First-principles data

MnP2O7 [P2_1/c, No. 14]; r2SCAN+U; electron effective mass: 0.99 m_e
Ca2InSbO6 [C2/m]; r²SCAN; electron effective mass: 0.39 m_e
USm2O6 [Immm, No. 71]; r²SCAN; electron effective mass: 4.00 m_e
LiAg2IrF8 [P2/m]; r2SCAN+rVV10; electron effective mass: 2.40 m_e
NpLi2Cs2S4 [C2/m, No. 12]; r2SCAN+rVV10; electron effective mass: 8.30 m_e
cesium dodecachlorododecaborate [Fm-3, No. 202]; r2SCAN+rVV10; electron effective mass: 0.81 m_e
C14H15N3OS [P21]; r2SCAN+rVV10; electron effective mass: 3.60 m_e
AmFr2O3 [Cmc2_1, No. 36]; r²SCAN; electron effective mass: 9.00 m_e
YRb5O4 [Pmmn, No. 59]; r2SCAN+rVV10; electron effective mass: 0.48 m_e
InBiEu2O7 [Imma, No. 74]; r²SCAN; electron effective mass: 8.10 m_e
RbNa4Br5 [C2/m]; r2SCAN+rVV10; electron effective mass: 0.35 m_e
TlAc2OsO8 [P-1]; r²SCAN; electron effective mass: 2.60 m_e
CrNaP2S6 [P2_1/c, No. 14]; r²SCAN; electron effective mass: 13.00 m_e
PuCe2Sb2N2 [C2/m, No. 12]; r²SCAN; electron effective mass: 8.90 m_e
orthorhombic CuSrO2; r²SCAN; electron effective mass: 2.50 m_e
C2H9N2O5PTi [P2_1/c, No. 14]; r2SCAN+U+rVV10; electron effective mass: 4.00 m_e